Simulation summary

According to r2SCAN meta-GGA, a Pt-for-Co substitution (PtCo) in CaF2-type cobalt disilicide (remark: not checked against measurements) has a V<sub>rel</sub> of 9.1 Å3, a slope of the defect formation energy versus biaxial strain in the (001) plane (tensile positive) of -89 meV/% and a strain derivative of the defect formation energy under uniaxial tension along [100] of -28 meV/%.
At the PBE0-D3(BJ)//ωB97X-D3(BJ) level, the gas-phase dissociative electron attachment e⁻ + Sn(NHMe)4 → Sn(NHMe)3⁻ + NHMe (remark: not checked against measurements) shows a thermodynamic threshold (T = 0 K) of 0.66 eV.